DFT results

When CsZnGaBr4 (P21/m) is calculated with r²SCAN+rVV10 shifted to the HSE06 gap, the refractive index at long wavelengths is 1.94, the electronic permittivity is 3.77, the refractive index at 589 nm is 2.00, the birefringence at long wavelengths is 0.055, the birefringence at 589 nm is 0.067 and the Abbe number is 20.
We ran r²SCAN+rVV10 on VSe4Br (#15) and found that its mean Bader charge (V) is 1.36 e, its mean Bader charge (Se) is -0.22 e and its mean Bader charge (Br) is -0.46 e.
We ran r²SCAN+rVV10 on SnAgTe3 (#12) and found that its volume is 31.7 Å³ per atom.
When ordered Ta0.5Nb0.5Mo3 (#123) is calculated with r²SCAN, the mean interband ε2 from 800 to 2500 nm is 40.